Q: What does r2SCAN meta-GGA give for Mn2CuAl3 (space group #65)?
A: The elastic constant (C44) is 108 GPa, the elastic constant (C55) is 113 GPa and the elastic constant (C66) is 94.8 GPa.

Task: estimate the r2SCAN meta-GGA result for Ni9Ge2As (space group #123).
Answer: states at the Fermi level 0.37 per eV per atom

Q: What does r2SCAN meta-GGA give for AuSCl (space group P-1)?
A: The r2SCAN gap without the coupling is 0.47 eV.

Q: What does HSE06 hybrid DFT give for K3USb3Se8 (space group #166)?
A: The theoretical least direct gap is 1.69 eV.

Q: What does r2SCAN+U give for SrCoO3 (space group #33)?
A: The electron mass (along c) is 13 m_e and the electron mass (along a) is 16 m_e.

Task: estimate the r2SCAN+U result for KCaPu2Br8 (space group #10).
Answer: volume 36.6 Å³/atom

Q: What does r2SCAN meta-GGA give for MgRhIrSn (space group #216)?
A: The unscreened plasma energy of free electrons is 4.52 eV, the lowest plasmon is 18.17 eV, the sunlight absorbed by an opaque piece is 46 %, the daylight through a 10 nm film is 29 % and the mean interband ε2 from 800 to 2500 nm is 26.

Task: estimate the r2SCAN shifted to the HSE06 gap result for Na2DyHoS4 (space group #10) (remark: 4f levels left out).
Answer: onset of direct absorption at 1 per μm 4.01 eV, theoretical onset above band gap 0.81 eV, onset of direct absorption at 10 per μm 4.07 eV, direct absorption at 589 nm 0.00 per μm and efficiency of an ideal solar cell 0.5 μm thick by direct absorption 0.0 %

Q: What does r2SCAN meta-GGA give for Zr2TcTl (space group #123)?
A: The states at the Fermi level per eV per atom of its element (Zr 4d) is 0.44, the states at the Fermi level per eV per atom of its element (Tc 4d) is 0.19, the states at the Fermi level per eV per atom of its element (Tl 6s) is 0.023 and the states at the Fermi level per eV per atom of its element (Tl 6p) is 0.18.

Task: estimate the r2SCAN+U result for Na2CrCl4 (space group #14).
Answer: field gradient Vzz (Na) -0.51 ×10²¹ V/m², field gradient's asymmetry (Na) 0.25, quadrupole coupling size (Na) 1.28 MHz, highest NQR line (Na) 0.646 MHz, field gradient Vzz (Cr) -5.37 ×10²¹ V/m² and field gradient's asymmetry (Cr) 0.08

Task: estimate the r2SCAN meta-GGA result for Y3Co7Al2 (space group #166).
Answer: elastic constant (C11) 186 GPa, elastic constant (C12) 86.5 GPa, elastic constant (C13) 73.5 GPa, elastic constant (C33) 212 GPa, elastic constant (C44) 49.0 GPa and elastic constant (C14) 16.9 GPa

Task: estimate the r2SCAN meta-GGA result for Sc5RhPt4 (space group #123).
Answer: electrons per atom (filled shells, Sc 3d) 1.8, band centre from the Fermi level (filled shells, Sc 3d) -3.04 eV, electrons per atom (filled shells, Rh 4d) 8.4, band centre from the Fermi level (filled shells, Rh 4d) -2.91 eV, electrons per atom (filled shells, Pt 5d) 9.0 and band centre from the Fermi level (filled shells, Pt 5d) -3.85 eV